DFT results

Ba2OCl2 (#72) by HSE06 => calculated band gap 4.62 eV
BiXeBr3 (I4132) by r2SCAN => calculated band gap 3.02 eV